TiPtSi (F-43m) was studied in PBE, where its ΔH_f equals -0.92 eV atom⁻¹. Within optB88-vdW, ZrMoN2 (zirconium molybdenum nitride) (P-6m2, #187) is found to have a ΔH_f of -1.07 eV atom⁻¹. TiTaN2O (Fmmm, #69) was studied in SCAN (remark: doubtful: it includes the strain energy of another functional's geometry), where its ΔH_f equals -1.48 eV atom⁻¹. PbZnSSe (R3m, #160) was studied in PET-OMAD-S (machine-learned potential), where its ΔH_f equals -0.48 eV atom⁻¹. Within PET-MAD-S 1.6 (machine-learned potential), ZrHf3Si4 (zirconium hafnium silicide) (Pmmm, #47) is found to have a ΔH_f of -0.47 eV atom⁻¹. In experiments on GaP (F-43m), the formation enthalpy is -103.8 kJ/mol (from red phosphorus). Within LDA, GaP (gallium phosphide) (P63/mmc, #194) is found to have a ΔH_f of -0.02 eV atom⁻¹. Within PBEsol, WCo6 intermetallic (I4/mmm, #139) is found to have a ΔH_f of 0.09 eV atom⁻¹. Experiment gives NiSi (Pnma) a formation enthalpy of -89.9 kJ/mol (298 K). Within PBE, NiSi (nickel silicide) (P63/mmc, #194) is found to have a ΔH_f of -0.40 eV atom⁻¹. Na2KTlF6 (sodium potassium thallium fluoride) (Fm-3m, #225) was studied in PBEsol, where its ΔH_f equals -2.20 eV atom⁻¹. Within PBE, ZrCu intermetallic (R-3m, #166) is found to have a ΔH_f of 0.16 eV atom⁻¹. Within PBEsol, NaMnAs (sodium manganese arsenide) (P4/nmm, #129) is found to have a ΔH_f of -0.37 eV atom⁻¹. RbK3Mn2F12 (P-4m2) was studied in PBE+U, where its ΔH_f equals -2.91 eV atom⁻¹.